A neutral Ru vacancy in Zr5Ru (P4/mmm) (24-atom cell) was studied in r²SCAN-L (remark: doubtful: the average over energy may be far from the value at the Fermi level itself, and can even change the other way), where its density of states within about 0.4 eV of the Fermi level equals 1.189 states/eV per atom.